HNMe2 adsorbed on bare Pd(111), adsorbed as the whole molecule, 0.95 per square nanometre / vdW-DF2 / closest bonding distance of adsorbate N to surface Pd 2.28 Å